Calculated properties

Calculations on a Co-for-Ni substitution (Co(Ni)) (next to 3 Al, 1 Cu, 3 Ni and 4 Ti) in Al2CuNi3Ti2 (P3m1) (substituted fraction x = 1/12) with r2SCAN+rVV10 yield a substitution energy of 0.48 eV.

Calculations on a Rh-for-vanadium substitution (Rh(V)) in palmierite-type V2Ba3O8 (substituted fraction x = 1/4) with r2SCAN+rVV10 (remark: doubtful: it includes the strain energy of another functional's geometry) yield a substitution energy of 9.12 eV.

Calculations on a N-for-O substitution (N(O)) in Al2Zr3O (P4132) (substituted fraction x = 1/4) with MACE-MPA-0 (machine-learned potential) yield a substitution energy of 1.93 eV.

Calculations on an As-for-Ge substitution (As(Ge)) (site 1 of 5) in ordered Sn0.5Si3Ge2.5C (P1) (substituted fraction x = 1/10) with MACE-MPA-0 (machine-learned potential) (remark: doubtful: it relaxed to a cell whose proportions differ from the given one's by over 8%) yield a substitution energy of -0.09 eV.

Calculations on a Ge-for-S substitution (Ge(S)) in 2H-NbS2 (substituted fraction x = 1/16) with HSE06 (remark: doubtful: it includes the strain energy of another functional's geometry) yield a substitution energy of 1.70 eV.

Calculations on a W-for-La substitution (W(La)) (site 1 of 2) in bixbyite La2O3 (substituted fraction x = 1/16) with AM05 (remark: doubtful: it includes the strain energy of another functional's geometry) yield a substitution energy of 7.27 eV.

Calculations on a Cu-for-Pd substitution (Cu(Pd)) (4-fold site) in Pd3Te4 (I41/amd) (substituted fraction x = 1/12) with PBEsol yield a substitution energy of 0.63 eV.

Calculations on a N-for-S substitution (N(S)) in galena (PbS) (substituted fraction x = 1/16) with r2SCAN (remark: doubtful) yield a substitution energy of 3.73 eV.

Calculations on S substituting for Cl in Fr2PtCl6 (Fm-3m) (1 in 24) with r2SCAN yield a substitution energy of 2.39 eV.

Calculations on a Pb-for-Tl substitution (Pb(Tl)) in ReTl2Cl6 (Fm-3m) (substituted fraction x = 1/8) with SCAN+rVV10 (remark: not the ground state; doubtful: it includes the strain energy of another functional's geometry) yield a substitution energy of 1.14 eV.

Calculations on Bi substituting for Ni in NiRh2S4 (I41/amd) (1 in 4) with PBEsol yield a substitution energy of 1.93 eV.

With vdW-DF-cx, we obtain for Te substituting for Br (site 2 of 5) in CsHf2Br9 (P2/c) (1 in 36) (remark: doubtful: it includes the strain energy of another functional's geometry) a substitution energy of 3.04 eV.